In-Ga-Zn oxide (amorphous, 2:1:3 metal atomic ratio), O atom (bonded to 2 In, 1 Ga and 1 Zn; 3.54 Å from the defect) at interstitial H (charge -1; as a hydroxyl; nearest metals Zn at 2.5 Å, Zn at 2.6 Å, In at 2.8 Å, Ga at 3.0 Å and In at 3.2 Å); DFT-r2SCAN (remark: such values missed their lab check; a learned potential made the glass; it may ionize in a larger cell; metals trap two of the electrons, and in HSE06 such forms are almost never as stable as charge +1; includes a lasting rearrangement of the glass); C_Q(¹⁷O): 2.39 MHz; EFG asymmetry parameter η: 0.43
amorphous gallium zinc oxide with an atomic Ga:Zn ratio of 1:2, O atom (bonded to 1 Ga and 3 Zn; 2.24 Å from the defect) at interstitial H (charge -1; as a hydroxyl; nearest metals Zn at 2.2 Å, Zn at 2.4 Å, Zn at 2.4 Å, Zn at 2.4 Å and Zn at 2.7 Å); LAK on r2SCAN geometries (remark: such values missed their lab check; a learned potential made the glass; metals trap two of the electrons, and in HSE06 such forms are almost never as stable as charge +1; includes a lasting rearrangement of the glass); C_Q(¹⁷O): -2.48 MHz
amorphous indium gallium oxide with an atomic In:Ga ratio of 3:1, O atom (bonded to 3 In and 1 Ga; 3.16 Å from the defect) at an O vacancy with one H 3.2 Å away (charge -1; as H on metal; the missing O was bonded to 4 In; the metals nearest to the vacant site are In at 1.8 Å, In at 1.8 Å, In at 2.4 Å, In at 3.8 Å and In at 3.8 Å); DFT-r2SCAN (remark: such values missed their lab check; a learned potential made the glass; metals trap two of the electrons, and in HSE06 such forms are almost never as stable as charge +1); C_Q(¹⁷O): 2.21 MHz; EFG asymmetry parameter η: 0.46
amorphous gallium zinc oxide with an atomic Ga:Zn ratio of 1:1, O atom (bonded to 2 Ga and 1 Zn; 3.50 Å from the defect) at an O vacancy (charge +2; the missing O was bonded to 4 Zn; nearest metals Zn at 1.8 Å, Zn at 2.1 Å, Zn at 2.4 Å, Zn at 2.5 Å and Ga at 3.0 Å); DFT-r2SCAN (remark: such values missed their lab check; a learned potential made the glass); C_Q(¹⁷O): 4.53 MHz; EFG asymmetry parameter η: 0.70
amorphous gallium zinc oxide with an atomic Ga:Zn ratio of 1:5, O atom (bonded to 1 Ga and 2 Zn; 3.57 Å from the defect) at interstitial H (charge -1; as H on metal; nearest metals Zn at 1.7 Å, Zn at 2.0 Å, Zn at 2.4 Å, Zn at 2.5 Å and Zn at 2.9 Å); DFT-r2SCAN (remark: such values missed their lab check; a learned potential made the glass; usually not the lowest form at this charge; the sign means little, as η is near 1); C_Q(¹⁷O): 4.15 MHz; EFG asymmetry parameter η: 0.95
amorphous Ga2O3, O atom (bonded to 3 Ga at 1.82 to 2.16 Å), defect-free, quenched sample 5; r2SCAN with semicore states (remark: such values missed their lab check; a learned potential made the glass); C_Q(¹⁷O): -4.93 MHz
a-In2O3, O atom (bonded to 3 In at 2.08 to 2.16 Å), defect-free, quenched sample 6; r2SCAN with semicore states (remark: such values missed their lab check; a learned potential made the glass); C_Q(¹⁷O): 6.41 MHz
amorphous indium gallium oxide with an atomic In:Ga ratio of 1:5, O atom (bonded to 1 In and 2 Ga; 2.90 Å from the defect) at an O vacancy holding two H (charge +2; as one H on metal and a hydroxyl; the missing O was bonded to 1 In and 2 Ga; nearest metals Ga at 1.8 Å, Ga at 1.9 Å, In at 2.5 Å, Ga at 3.2 Å and Ga at 3.6 Å); DFT-r2SCAN (remark: such values missed their lab check; a learned potential made the glass); C_Q(¹⁷O): 5.38 MHz; EFG asymmetry parameter η: 0.41
amorphous gallium zinc oxide with an atomic Ga:Zn ratio of 2:1, O atom (bonded to 2 Ga and 1 Zn; 3.52 Å from the defect) at interstitial H (charge -1; as a hydroxyl; nearest metals Ga at 2.4 Å, Ga at 2.6 Å, Ga at 2.9 Å, Zn at 3.0 Å and Ga at 3.1 Å); HSE06 on r2SCAN geometries (remark: such values missed their lab check; a learned potential made the glass; metals trap two of the electrons); C_Q(¹⁷O): 4.88 MHz
underdense amorphous InGaZnO4 of density 5.53 g/cm³, O atom (bonded to 1 In, 1 Ga and 2 Zn; 2.10 Å from the defect) at an O vacancy with one H 4.3 Å away (charge +1; as H on metal; the missing O was bonded to 3 Ga and 1 Zn; the metals nearest to the vacant site are Ga at 2.1 Å, Zn at 2.2 Å, Ga at 2.4 Å, Ga at 2.5 Å and Ga at 3.1 Å); DFT-r2SCAN (remark: such values missed their lab check; a learned potential made the glass; the structure isn't a minimum in HSE06); C_Q(¹⁷O): -1.94 MHz; EFG asymmetry parameter η: 0.43
amorphous Ga-Zn oxide (Ga:Zn = 5:1), O atom (bonded to 3 Ga; 3.48 Å from the defect) at an O vacancy holding one H (charge +1; as H on metal; the missing O was bonded to 3 Ga; nearest metals Ga at 1.8 Å, Ga at 2.1 Å, Ga at 2.9 Å, Ga at 3.1 Å and Ga at 3.7 Å); DFT-r2SCAN (remark: such values missed their lab check; a learned potential made the glass; includes a lasting rearrangement of the glass); C_Q(¹⁷O): 5.25 MHz; EFG asymmetry parameter η: 0.33
amorphous In-Ga-Zn oxide (In:Ga:Zn = 3:2:1), O atom (bonded to 4 In at 2.06 to 2.20 Å), defect-free, quenched sample 6; LAK on r2SCAN geometries (remark: such values missed their lab check; a learned potential made the glass); C_Q(¹⁷O): -0.96 MHz
amorphous In-Ga-Zn oxide (In:Ga:Zn = 1:3:2), O atom (bonded to 2 Ga and 1 Zn; 2.87 Å from the defect) at an O vacancy holding two H (charge 0; as two H on metals; the missing O was bonded to 2 Ga and 2 Zn; nearest metals Zn at 1.9 Å, Ga at 2.0 Å, Ga at 2.1 Å, Zn at 2.4 Å and Zn at 3.4 Å); LAK on r2SCAN geometries (remark: such values missed their lab check; a learned potential made the glass); C_Q(¹⁷O): 4.24 MHz
amorphous indium zinc oxide with an atomic In:Zn ratio of 1:2, O atom (of a hydroxyl; neighbours Zn at 1.99 Å (which has 4 O), Zn at 2.00 Å (4 O), Zn at 2.15 Å (4 O); H at 0.987 Å; 0.99 Å from the defect) at interstitial H (charge +1; as a hydroxyl; nearest metals Zn at 2.3 Å, Zn at 2.5 Å, Zn at 2.5 Å, In at 2.6 Å and Zn at 2.7 Å); DFT-r2SCAN (remark: such values missed their lab check; a learned potential made the glass; the sign means little, as η is near 1); C_Q(¹⁷O): 4.46 MHz; EFG asymmetry parameter η: 1
amorphous In-Zn oxide (In:Zn = 5:1), O atom (bonded to 3 In; 2.86 Å from the defect) at interstitial H (charge -1; as H on metal; nearest metals In at 1.9 Å, In at 2.0 Å, In at 2.9 Å, In at 3.1 Å and In at 3.3 Å); HSE06 on r2SCAN geometries (remark: such values missed their lab check; a learned potential made the glass; usually not the lowest form at this charge; includes a lasting rearrangement of the glass); C_Q(¹⁷O): 4.74 MHz
In-Ga-Zn oxide (amorphous, 1:3:6 metal atomic ratio), O atom (of a hydroxyl; neighbours Zn at 1.99 Å (which has 4 O), Zn at 2.01 Å (4 O), Zn at 2.04 Å (4 O); H at 0.971 Å; 0.97 Å from the defect) at interstitial H (charge +1; as a hydroxyl; nearest metals Zn at 2.5 Å, Zn at 2.5 Å, Zn at 2.6 Å, Ga at 3.1 Å and In at 3.6 Å); LAK on r2SCAN geometries (remark: such values missed their lab check; a learned potential made the glass; includes a lasting rearrangement of the glass); C_Q(¹⁷O): -6.69 MHz; EFG asymmetry parameter η: 0.29
amorphous indium gallium oxide with an atomic In:Ga ratio of 1:2, O atom (bonded to 1 In and 2 Ga; 2.85 Å from the defect) (the higher in coupling of 2 such) at an O vacancy holding two H (charge +2; as one H on metal and a hydroxyl; the missing O was bonded to 3 Ga; nearest metals Ga at 2.0 Å, Ga at 2.1 Å, Ga at 2.3 Å, Ga at 2.8 Å and Ga at 3.1 Å); DFT-r2SCAN (remark: such values missed their lab check; a learned potential made the glass); C_Q(¹⁷O): 5.05 MHz; EFG asymmetry parameter η: 0.31
In-Ga-Zn oxide (amorphous, 5:1:3 metal atomic ratio), O atom (bonded to 2 In and 2 Zn; 2.80 Å from the defect) at an O vacancy (charge 0; the missing O was bonded to 2 In, 1 Ga and 1 Zn; nearest metals In at 1.7 Å, In at 1.9 Å, Zn at 2.6 Å, Ga at 3.2 Å and Ga at 3.3 Å); LAK on r2SCAN geometries (remark: such values missed their lab check; a learned potential made the glass); C_Q(¹⁷O): 2.74 MHz
In-Ga-Zn oxide (amorphous, 2:3:1 metal atomic ratio), O atom (bonded to 2 Ga and 1 Zn; 1.67 Å from the defect) at interstitial H (charge +1; as a hydroxyl; nearest metals Ga at 2.4 Å, Ga at 2.5 Å, Ga at 2.6 Å, In at 2.8 Å and Zn at 2.8 Å); HSE06 on r2SCAN geometries (remark: such values missed their lab check; a learned potential made the glass); C_Q(¹⁷O): -4.92 MHz
amorphous In-Ga-Zn oxide (In:Ga:Zn = 5:1:6), O atom (bonded to 1 In and 2 Zn; to 2 In and 2 Zn without the defect; 3.64 Å from the defect) at an O vacancy holding two H (charge +2; as one H on metal and a hydroxyl; the missing O was bonded to 1 In and 2 Zn; nearest metals Zn at 1.9 Å, Zn at 2.0 Å, In at 2.2 Å, Zn at 2.7 Å and Zn at 3.1 Å); LAK on r2SCAN geometries (remark: such values missed their lab check; a learned potential made the glass); C_Q(¹⁷O): 5.62 MHz
amorphous In-Zn oxide (In:Zn = 2:1), O atom (bonded to 3 In and 1 Zn; 3.66 Å from the defect) at interstitial H (charge +1; as a hydroxyl; nearest metals In at 2.6 Å, In at 2.7 Å, In at 2.7 Å, Zn at 2.8 Å and In at 2.9 Å); DFT-r2SCAN (remark: such values missed their lab check; a learned potential made the glass; includes a lasting rearrangement of the glass); C_Q(¹⁷O): 2.28 MHz; EFG asymmetry parameter η: 0.10
In-Ga-Zn oxide (amorphous, 2:1:2 metal atomic ratio), O atom (bonded to 1 In, 2 Ga and 1 Zn; 2.92 Å from the defect) at an O vacancy holding one H (charge +1; as H on metal; the missing O was bonded to 1 In, 1 Ga and 1 Zn; nearest metals Ga at 1.7 Å, In at 2.3 Å, Zn at 2.4 Å, In at 3.3 Å and Zn at 3.3 Å); LAK on r2SCAN geometries (remark: such values missed their lab check; a learned potential made the glass); C_Q(¹⁷O): 1.16 MHz
In-Ga-Zn oxide (amorphous, 1:4:1 metal atomic ratio), O atom (bonded to 2 Ga and 1 Zn at 1.85 to 1.96 Å), defect-free, quenched sample 6; r2SCAN with semicore states (remark: such values missed their lab check; a learned potential made the glass); C_Q(¹⁷O): 4.60 MHz
amorphous In-Ga-Zn oxide (In:Ga:Zn = 1:1:2), O atom (bonded to 1 In, 1 Ga and 1 Zn; 2.93 Å from the defect) at interstitial H (charge -1; as H on metal; nearest metals Ga at 1.7 Å, Zn at 2.2 Å, In at 2.2 Å, Zn at 2.8 Å and In at 3.1 Å); HSE06 on r2SCAN geometries (remark: such values missed their lab check; a learned potential made the glass; usually not the lowest form at this charge); C_Q(¹⁷O): 5.19 MHz